DFT results

solid Tl(Me)3, molecular crystal, space group P-1
functional: r2SCAN-D4//rev-vdW-DF2
remark: the same calculation in rev-vdW-DF2 missed its lab check on differences between like compounds
sublimation energy at 0 K without ZPE: 68.9 kJ mol⁻¹
molar enthalpy of sublimation at T = 298 K: 61.5 kJ mol⁻¹
D4 term of the sublimation energy excluding zero-point and thermal effects: 28.0 kJ mol⁻¹

SiH$_{3}$OC(CF$_{3}$)(CHC(CF$_{3}$)(O)) adsorbate on Cu(111)
functional: rev-vdW-DF2
remark: this method missed its lab check
E$_{ads}$ (negative if bound): -0.78 eV
formation energy relative to H$_{2}$O(g), CH$_{4}$(g), SiH$_{4}$(g), HF(g) and H$_{2}$(g): 8.74 eV

hydroxylated α-Al2O3(0001), with 15.3 bridging OH per nm², reaction (O)2AlCl* + H2O → (O)2Al(OH)* + HCl (co-reactant's ligand exchange; following O-H* + AlCl3 → O-AlCl2* + HCl and then O-H* + O-AlCl2* → (O)2AlCl* + HCl; the grafted Al is bonded to two O and one OH of the surface), 1.37 nm² cell
functional: transition-state theory on HSE06-D3(BJ)//r2SCAN+rVV10
remark: r2SCAN+rVV10 missed its lab check on barriers; the products lie above the transition state; the saddle may be that of another motion
log10 of the gas-surface reaction rate in s⁻¹ per free site at a reactant gas pressure of 1 Torr and 100 °C: 3.0
log10 of the gas-surface reaction rate in s⁻¹ per free site at a reactant gas pressure of 1 Torr and 200 °C: 2.7
log10 of the gas-surface reaction rate in s⁻¹ per free site at a reactant gas pressure of 1 Torr and 300 °C: 2.6
log10 of the gas-surface reaction rate in s⁻¹ per free site at a reactant gas pressure of 1 Torr and 400 °C: 2.6
log10 of the surface reaction rate constant in s⁻¹, starting from the adsorbed state, at 100 °C: 5.4
log10 of the surface reaction rate constant in s⁻¹, starting from the adsorbed state, at 200 °C: 6.8

fluorinated monoclinic HfO2(-111), with 18.3 F per nm², surface F atom (bonded to Hf, and to In of the adsorbate; 0.1 Å above the adsorbate-free surface's top heavy atom; one of 2 alike) beside reacted InMe3 (split into C2H6In (on F) and CH3 (on Hf)), coverage 0.76 per nm²
functional: r2SCAN on r2SCAN+rVV10 geometries
remark: the surface is metastable, as it has a lower form; other products may be lower
Bader atomic charge q(F) in the electronic ground state: -0.73 e
q$_{Bader}$(F) with the core hole (hole charge included): 0.00 e
range (max − min) of F 1s shifts over like atoms in the initial-state approximation: 0.11 eV

the gas-phase reaction MnF3 → MnF2 + F
functional: ωB97M-V//PBE0-D3(BJ)
BDE_298: 308.7 kJ mol⁻¹
reaction free energy at 298 K and 1 bar: 274 kJ mol⁻¹
reaction free energy at 500 K and 1 bar: 251 kJ mol⁻¹
reaction free energy at 700 K and 1 bar: 228 kJ mol⁻¹

rearranged bare β-Ga$_{2}$O$_{3}$(010) after HBr adsorption to a coverage of 7.3 nm⁻², reaction HBr(g) → HBr(surface, split or whole), 1.37 nm² cell
functional: rev-vdW-DF2//r2SCAN+rVV10
remark: not checked against measurements; a rebuilt layer, which a real surface needn't reach
integral reaction energy at this coverage, averaged from zero coverage: -1.79 eV
average ΔE of reaction over the coverage range from 5.1 per nm² to the present coverage: -1.18 eV

gaseous Fe(allyl)2, name: bis(allyl)iron
functional: ωB97M-V//ωB97X-D3(BJ)
energy of the rearranged cation relative to the cation at the neutral geometry: -0.89 eV

SiHCl$_{3}$* on Si-terminated HfSi(210) (cell axes b < c < a)
functional: optB88-vdW//rev-vdW-DF2
remark: the same calculation in rev-vdW-DF2 missed its lab check on binding energies; some starts fell apart, so it may be short-lived
Gibbs free energy change on adsorption (harmonic) at 200 °C and 10 Pa: -0.44 eV
Gibbs free energy change on adsorption (harmonic) at 300 °C and 10 Pa: -0.19 eV
Gibbs free energy change on adsorption (harmonic) at 400 °C and 10 Pa: 0.06 eV

FeSi-type RuSi (space group P213), interstitial Al
functional: DFT-r2SCAN
remark: the spin is unsure; a lower state may be missing
no. of unpaired e⁻ (charge +3): 0.0
no. of unpaired e⁻ (charge +2): 1
on-site magnetic moment of Al in the +2 charge state, integrated over the PAW sphere: 0.00 μ_B

niobium-doped tetragonal ZrO$_{2}$ (P42/nmc), 12.5% of cation sites occupied by Nb, with compensating vacancies on 3.12% of cation sites, stress-free, one quasi-random Zr27Nb4O64 cell
functional: DFT-PBEsol
remark: the same calculation in r2SCAN+rVV10 missed its lab check
relative energy with respect to the ferroelectric Pca2_1 phase: 16.9 meV per formula unit

gas-phase dissociation BCl(OMe) → B(OMe) + Cl
functional: CCSD(T)//ωB97X-D3(BJ)
remark: not checked against measurements
ΔE$_{diss}$(0 K): 3.02 eV

thermal Ru ALD on Ru(0001) using Ru(C$_{6}$H$_{6}$)(TMM) followed by HCOOH, doses: 10 Pa for 2 s then 100 Pa for 10 s, with 5 s purges, tmm: trimethylenemethane
functional: a mean-field microkinetic model on r2SCAN+rVV10//rev-vdW-DF2 (worse than guessing on published processes)
remark: this model missed its lab check; the model has no sink for the precursor's carbon, so any that stays limits growth
ALD window lower temperature limit, 50–400 °C scan: 400 °C